Formula  Space group  Method  Result
Sc5MgCu4 intermetallic  P4/mmm, no. 123  DFT-r2SCAN  permittivity at 633 nm (ε1) -4.3; permittivity at 633 nm (ε2) 9.9
Sc5NiAl4 intermetallic  P4/mmm, no. 123  DFT-r2SCAN  reflectance (450 nm) 50 %; reflectance (550 nm) 55 %; reflectance (633 nm) 58 %; reflectance (650 nm) 58 %
Ba2 O10 P2 Pu1  C2/m, no. 12  r²SCAN+U  mean Bader basin volume (Ba) 24.9 Å³; mean Bader basin volume (Pu) 14.4 Å³; mean Bader basin volume (P) 2.9 Å³; mean Bader basin volume (O) 16.3 Å³
Pb2O(SeO4)  C2/m  DFT-r2SCAN  elastic constant (C44) 6.7 GPa; elastic constant (C55) 23.3 GPa; elastic constant (C66) 13.2 GPa; elastic constant (C15) 7.2 GPa; elastic constant (C25) 4.1 GPa; elastic constant (C35) -15.7 GPa
Rb2USe2Br2  I4/mmm  r²SCAN+rVV10  electron effective mass 3.70 m_e
neptunium nitride Np2N  P-3m1, no. 164  DFT-r2SCAN  states at Fermi level with spin-orbit coupling 1.13 per eV per atom
Mg2Ga2Te2S3  P-3m1  r²SCAN+rVV10 shifted to the HSE06 gap  refractive index at long wavelengths 2.54; electronic permittivity 6.45; refractive index at 589 nm 2.73; birefringence at long wavelengths 0.044; birefringence at 589 nm 0.086; onset of direct absorption at 1 per μm 2.87 eV
KCuHfTe2S  Cmcm  r²SCAN+rVV10  band centre from the valence band top (filled shells, Te 5s) -11.46 eV; electrons per atom (filled shells, Te 5p) 4.7; band centre from the valence band top (filled shells, Te 5p) -2.93 eV; electrons per atom (filled shells, S 3p) 4.9; band centre from the valence band top (filled shells, S 3p) -4.14 eV